Simulation summary

crystal & symmetry & method & result \\
\hline
Al3 Pd2 Zn1 Zr3 & P$\bar{6}$2m & DFT-r2SCAN & reflectance at a wavelength of 450 nm 56 %; reflectance at a wavelength of 550 nm 55 %; reflectance at a wavelength of 633 nm 59 %; reflectance at a wavelength of 650 nm 60 % \\
Cs1 Ge1 H1 & P2$_{1}$/m & r²SCAN+rVV10 & m*$_{e}$ (∥ layers) 0.18 m₀; m*$_{DOS}$ (electrons) 0.71 m₀; N$_{C}$ (300 K) 1.5e+19 per cm³; energy separation to the next conduction band 0.74 eV; hole mass 1.1 m₀; effective hole mass in the layer plane 0.81 m₀ \\
O8 Ti3 V1 & C222 & r²SCAN+U & electron effective mass along c 3.3 m₀; electron effective mass along b 6.8 m₀; electron effective mass along a 18 m₀ \\
N2 Sr1 V1 & P2$_{1}$/c & DFT-r2SCAN & unsigned quadrupole coupling constant (QCC) of V 8.12 MHz; highest NQR transition frequency for V 1.57 MHz \\
NaNbAs2O7 & P1 & DFT-HSE06 & calculated lowest direct bandgap 4.50 eV; calculated E$_{g}$ (with SOC) 4.39 eV \\
La2Rh4Ga3Ge & P-4m2 & DFT-r2SCAN & lightness in the CIE L*a*b* color space 79; redness (a*) -1; yellowness (b*) 4; C* (CIELAB color) 4 \\
Ta2Pd9Al & P4/mmm & DFT-r2SCAN & lightness in the CIE L*a*b* color space 83; redness (a*) -2; yellowness (b*) 1; C* (CIELAB color) 3 \\
Mg3 N6 U1 Y2 & C2/m & r²SCAN shifted to the HSE06 gap & long-wavelength limit of the optical refractive index n$_{∞}$ 2.53; high-frequency relative permittivity 6.41; index of refraction at 589 nm 2.69; optical birefringence (λ → ∞) 0.128; birefringence at 589 nm 0.135; energy at which direct absorption first reaches 1 per micrometre 2.76 eV \\
MgFe4(PO4)4 & Pm & r²SCAN+U & m*$_{DOS}$ (electrons) 13 m₀; N$_{C}$ (300 K) 1.2e+21 per cm³; separation between the lowest conduction band and the next one of the same spin 0.06 eV; absolute energy difference between the majority- and minority-spin conduction band edges 2.25 eV; m*$_{DOS}$,h 17 m₀; effective density of states for holes at T = 300 K 1.8e+21 per cm³ \\
triplite-type Co$_{2}$(PO$_{4}$)F & - & r²SCAN+U & calculated lowest direct bandgap 3.73 eV \\
Ge1 Rh4 Zn2 Zr1 & P4/mmm & DFT-r2SCAN & 4d orbital population per Zr atom (occupied states) 3.0; occupied Zr 4d band center relative to the Fermi level -3.35 eV; 4d orbital population per Rh atom (occupied states) 8.5; occupied Rh 4d band center relative to the Fermi level -2.98 eV; 3d orbital population per Zn atom (occupied states) 10; occupied Zn 3d band center relative to the Fermi level -7.58 eV \\
C1 Ge2 Mn2 Sc2 & C2/m & DFT-r2SCAN & V$_{zz}$ at the C nucleus -2.05 ×10²¹ V/m²; η of the EFG at C 0.04 \\
Al1 Hf2 Mn2 & P4/mbm & DFT-r2SCAN & shortest Mn–Mn distance 2.55 Å; NN Hf–Mn separation 2.68 Å; NN Mn–Al separation 2.71 Å \\
Si7 Sr5 & P$\bar{6}$2m & DFT-r2SCAN & ρλ product along the least favorable axis 296 ×10⁻¹⁶ Ω m² \\
I4 In1 Yb1 & P2/m & r²SCAN+rVV10 & magnetization M 0.00 Bohr magnetons per atom \\
Sb1 Sr1 Zn1 & C2/m & r²SCAN+rVV10 & calculated E$_{g}$^dir (with SOC) 0.76 eV \\